Calculated properties

Calculations on HfZr2SiO8 in I-4, No. 82 with HSE06+BSE yield a binding energy of the lowest direct exciton of 0.798 eV and a refractive index at 589 nm with excitons of 2.200.
With HSE06+BSE, we obtain for the (001) facet of LiRbBr2 in P4/nmm, No. 129 (9.6 Å thick layer) a binding energy of the lowest direct exciton of 1.305 eV and an energy of the lowest bright exciton of 4.083 eV.
Calculations on a two-dimensional structure of InSe2 in C2/m, No. 12 (1 layer thick) with HSE06+BSE yield a binding energy of the lowest direct exciton of 0.463 eV and an energy of the lowest bright exciton of 1.518 eV.
Calculations on a two-dimensional structure of Sb2STe2 in R-3m, No. 166 (1 layer thick) with HSE06+BSE yield a binding energy of the lowest direct exciton of 0.226 eV and an energy of the lowest bright exciton of 1.221 eV.
Calculations on a two-dimensional structure of PdPt3Se8 in R-3m, No. 166 (1 layer thick) with HSE06+BSE yield a binding energy of the lowest direct exciton of 0.477 eV and an energy of the lowest bright exciton of 1.203 eV.
With HSE06+BSE, we obtain for TlMgCsF4 in I4mm, No. 107 a binding energy of the lowest direct exciton of 1.107 eV, an energy of the lowest bright exciton of 4.551 eV and a refractive index at 589 nm with excitons of 1.800.
Calculations on a slab cut parallel to the (100) plane of SrB2C2 (t_film ≈ 8 Å, surface ∥ parent {110}_tet) with HSE06+BSE yield a binding energy of the lowest direct exciton of 0.918 eV and an energy of the lowest bright exciton of 1.464 eV.
With HSE06+BSE, we obtain for a two-dimensional structure of SnTiHfS6 in R3, No. 146 (1 layer thick) a binding energy of the lowest direct exciton of 0.562 eV and an energy of the lowest bright exciton of 1.189 eV.